DFT results

Formula & System & Method & Remark & Result \\
\hline
a shorted capacitor of wurtzite Al0.86Sc0.14N (0001) between Ru(0001) electrodes & 8 cation planes thick, ordered alloy with zigzag chains of the rarer cation, hcp Ru strained to fit the film, abrupt single-domain model, at the interface that the polarization points away from & r2SCAN+rVV10 & not checked against measurements & areal number density of film N to electrode Ru contacts 18.1 per nm²; d_min(N_film–Ru_electrode) 2.12 Å; average N(film)–Ru(electrode) contact distance 2.30 Å; areal number density of film Al to electrode Ru contacts 16.4 per nm²; d_min(Al_film–Ru_electrode) 2.71 Å; average Al(film)–Ru(electrode) contact distance 2.90 Å \\
short-circuited Ru(0001)/wurtzite AlN(0001)/Ru(0001) capacitor & 10 cation planes thick, hcp Ru strained to fit the film, abrupt single-domain model, at the interface that the polarization points away from & r2SCAN+rVV10 & not checked against measurements & areal number density of film N to electrode Ru contacts 16.0 per nm²; d_min(N_film–Ru_electrode) 2.16 Å; average N(film)–Ru(electrode) contact distance 2.30 Å; areal number density of film Al to electrode Ru contacts 20.0 per nm²; d_min(Al_film–Ru_electrode) 2.76 Å; average Al(film)–Ru(electrode) contact distance 2.96 Å \\
MFM capacitor at V = 0 (film: Pca21 Hf0.5Zr0.5O2 (111), both electrodes: Ru (0001)) & 6 cation planes thick, ordered alloy, hcp Ru strained to fit the film, abrupt single-domain model, polarization counted from cubic fluorite, with 1/2 O removed and 1/2 N added for each outermost cation at its top interface, polarized toward the top interface, at the interface that the polarization points toward & r2SCAN+rVV10 & not checked against measurements & areal number density of film N to electrode Ru contacts 13.3 per nm²; d_min(N_film–Ru_electrode) 2.04 Å; average N(film)–Ru(electrode) contact distance 2.08 Å; areal number density of film O to electrode Ru contacts 2.2 per nm²; d_min(O_film–Ru_electrode) 2.15 Å; average O(film)–Ru(electrode) contact distance 2.15 Å \\